amorphous InGaZnO4 of low density (5.53 g/cm³), O atom (bonded to 4 In; to 3 In without the defect; 2.91 Å from the defect) at an O vacancy holding one H (charge -1; as H on metal; the missing O was bonded to 1 In, 1 Ga and 1 Zn; nearest metals Zn at 1.8 Å, In at 2.4 Å, Ga at 2.8 Å, In at 2.9 Å and Zn at 3.0 Å)
functional: LAK on r2SCAN geometries
remark: such values missed their lab check; a learned potential made the glass; metals trap two of the electrons, and in HSE06 such forms are almost never as stable as charge +1; includes a lasting rearrangement of the glass
NQCC C_Q for ¹⁷O: 1.44 MHz